First-principles data

H2O adsorbed on Rh(111) precovered with 1.3 hfac per nm², 1.57 nm² cell, hfac: hexafluoroacetylacetonate | rev-vdW-DF2 | net atoms-in-molecules (AIM) charge of the adsorbate: 0.13 e | work-function difference between the surface with and without the adsorbate: -0.18 eV | top harmonic vibrational frequency of the adsorbed species: 3510 cm⁻¹
NiCl2 adsorbed on Si-terminated NiSi2(111) precovered with 8.7 Cl per nm², 1.15 nm² cell | rev-vdW-DF2 (remark: the surface itself rearranges) | net atoms-in-molecules (AIM) charge of the adsorbate: -1.27 e | work-function difference between the surface with and without the adsorbate: -0.15 eV | top harmonic vibrational frequency of the adsorbed species: 319 cm⁻¹